1. SnGe3O8 [Immm], (011) slab, terminated by 2 O, with SnGe beneath, from the bulk band edges: HSE06 ionization energy 9.27 eV
2. Al5As3S3 [Pmm2], As monovacancy (V_As), Wyckoff 1c, x = 0.5, y = 0, z = 0.26: r2SCAN with HSE06 band edges (remark: further charges may be stable) transition level above valence band (+3/+1) 0.04 eV, transition level below conduction band (+3/+1) 2.27 eV, transition level above valence band (+1/-1) 1.10 eV, transition level below conduction band (+1/-1) 1.20 eV
3. InBi4S7 [Cm]: r2SCAN+rVV10 states at Fermi level with spin-orbit coupling 0.38 per eV per atom
4. AuOF [R-3], H interstitial (H_i), μi fixed by the host's decomposition phases: r2SCAN with HSE06 band edges formation energy with Fermi level in mid gap 0.87 eV
5. wurtzite GaN, Si atom occupying a Ga lattice site next to a Si atom occupying a Ga lattice site (Si_Ga–Si_Ga): HSE06 binding energy (positive if they attract) (Si_Ga(+1) + Si_Ga(+1) → Si_Ga–Si_Ga(+2)) -0.59 eV
6. CaTa2O21P6 [C2/m], Ca self-interstitial (Ca_i): r2SCAN with HSE06 band edges (remark: further charges may be stable) unpaired electrons (charge +2) 0.00, unpaired electrons (charge +1) 1
7. Al4Ba3O9 [P-1], Cr atom occupying an Al lattice site (Cr_Al), lattice site 2i, frac. coords [0.26, 0.72, 0.43]: r2SCAN with HSE06 band edges zero phonon line (hole capture at charge 0) 3.62 eV, relaxation energy (hole capture at charge 0) 1.45 eV, mean phonon energy (hole capture at charge 0) 71 meV, lower bound on the Huang Rhys factor (hole capture at charge 0) 20.4, classical barrier to nonradiative capture (hole capture at charge 0) 0.82 eV, emission peak if radiative (hole capture at charge 0) 2.18 eV
8. AlFeLa2O6 [R-3], (10-14) slab, terminated by 2 O, with La2FeAlO2 beneath: r2SCAN+U moment within spheres of topmost atoms (Fe) 3.81 μB
9. Al2SbAs [I-42d], (110) surface, ending in Al over SbAs, from the bulk band edges: r2SCAN+rVV10 electron affinity 3.78 eV
10. VNbP [Pnma], (001) slab, Nb-terminated, with P beneath: r2SCAN work function 4.23 eV
11. Pd2La2O5 [P4_2/m], Mg atom occupying a La lattice site (Mg_La): r2SCAN with HSE06 band edges (remark: further charges may be stable) transition level above valence band (0/-1) 0.51 eV, transition level below conduction band (0/-1) 2.36 eV
12. Ti2ZrScAs2 [I4mm], (101) slab, Sc-terminated, with Ti beneath: r2SCAN work function 3.68 eV
13. Cu2CdSiSeS3 [Cm], interstitial H, in the growth that favours it most: r2SCAN with HSE06 band edges (remark: further charges may be stable) formation energy with Fermi level at valence band top (charge +1) 0.81 eV, formation energy with Fermi level at valence band top (charge -1) 3.10 eV
14. ZrHf3O8 [I-42m], (001) slab, terminated by 2 O, with 2 Hf beneath, from the bulk band edges: HSE06 ionization energy 9.06 eV
15. CoAgS2 [R-3m], (01-12) slab, S-terminated, with AgCo beneath, from the bulk band edges: HSE06 electron affinity 4.56 eV
16. MnSn [P6/mmm], (10-11) surface, ending in Sn over MnSn and, on the other side, ending in 2 Mn over Sn: r2SCAN mean surface energy 1.09 J/m², mean tensile surface stress averaged over directions 0.5 N/m
17. U2Cs2O7 [C2/m], (20-1) slab, O-terminated, with O and U beneath, from the bulk band edges: r2SCAN electron affinity 2.94 eV
18. Zn3O9S2 [P2_1/m], In atom occupying a Zn lattice site (In_Zn), Wyckoff position 2a (0, 0, 0): r2SCAN with HSE06 band edges zero phonon line (hole capture at charge -1) 3.89 eV, relaxation energy (hole capture at charge -1) 1.49 eV, mean phonon energy (hole capture at charge -1) 49 meV, classical barrier to nonradiative capture (hole capture at charge -1) 0.97 eV, emission peak if radiative (hole capture at charge -1) 2.40 eV, emission width at 300 K (hole capture at charge -1) 0.74 eV
19. orthorhombic CaF2, Li atom occupying a Ca lattice site (Li_Ca), growth conditions giving the lowest defect formation energy: r2SCAN with HSE06 band edges formation energy with Fermi level in mid gap -1.63 eV
20. AsS2 [P2_1], Br atom occupying a S lattice site (Br_S), Wyckoff position 2a (0.32, 0.51, 0.44): r2SCAN+rVV10 with HSE06 band edges transition level above valence band (+1/-1) 1.14 eV, transition level below conduction band (+1/-1) 0.92 eV
21. Ti4CN [P2_1/c], (001) slab, terminated by 2 Ti, with CN beneath: r2SCAN tensile surface stress averaged over directions 1.7 N/m
22. Zr0.875Ti0.125O2 [P2_1/c], random mixed crystal: r2SCAN volume 11.6 Å³ per atom
23. scheelite-type CrSrO4, As atom occupying a Cr lattice site (As_Cr): HSE06 transition level above valence band (0/-1) 1.06 eV, transition level below conduction band (0/-1) 2.79 eV
24. TiLa2O5 [Pnma], Mn atom occupying a Ti lattice site (Mn_Ti): r2SCAN with HSE06 band edges (remark: further charges may be stable) transition level above valence band (0/-1) 2.55 eV, transition level below conduction band (0/-1) 2.57 eV, transition level above valence band (-1/-2) 3.26 eV, transition level below conduction band (-1/-2) 1.86 eV